Q: What does GGA-PBE give for rhombohedral Li$_2$TaNbO$_6$ (lithium tantalum niobium oxide) in R$\bar{3}$ (-3% uniaxial strain along [11-20])?
A: The computed band-gap energy is 2.80 eV.